Computed values

Task: estimate the ωB97M-V//ωB97X-D3(BJ) result for gaseous Mn(CO)3⁻ (anion of: tricarbonylmanganese) (remark: a ground state's spin is unsure; spin-contaminated).
Answer: lowest-energy spin multiplicity 3

Task: estimate the ωB97M-V//ωB97X-D3(BJ) result for gaseous GaCl(NMe3) (name: chloro(trimethylamine)gallium).
Answer: lowest-energy spin multiplicity 1